According to r2SCAN, the (101̄4) surface plane of MnNi₃Ge₂ (space group P6₃/mmc) has an electron work function of 4.61 eV.
At the r2SCAN level, the (303̄1) surface plane of CaHg₃ (space group P6₃/mmc) shows an electron work function of 3.56 eV.
At the r2SCAN level, the (105) surface plane of Fe₂Co₃ (space group I4/mmm) shows an electron work function of 4.88 eV.
At the r2SCAN level, the (011) surface plane of CaCu₆Ge₂ (space group Cmcm) shows an electron work function of 4.21 eV.
At the r2SCAN level, the (101) surface plane of YNiSi (space group Pnma) (treated as non-magnetic) shows an electron work function of 2.79 eV.
At the r2SCAN level, the (011̄8) surface plane of TiNb₂C₂ (space group R3̄m) shows an electron work function of 3.71 eV.
At the r2SCAN level, the (312̄) surface plane of Y₄HfN₅ (space group C2/m) shows an electron work function of 1.79 eV.
According to r²SCAN+rVV10, the (112) surface plane of La₂ZnBi₄ (space group P4̄m2) has an electron work function of 4.08 eV.